Ca3Nb4O12F2 (R-3m, No. 166), (11-23) face by r2SCAN meta-GGA => surface energy 1.02 J/m²
Tl3PrS3 (R-3, No. 148) by HSE06 hybrid DFT (remark: 4f levels left out) => calculated band gap 2.20 eV
Hf3Ni3Sb4 (I-43d, No. 220) by DFT (PBEsol) => net moment 0.00 μB per atom
ordered ScSe0.8S0.2 (I4/m, No. 87) by r2SCAN meta-GGA => shear modulus 49 GPa, Young's modulus 123 GPa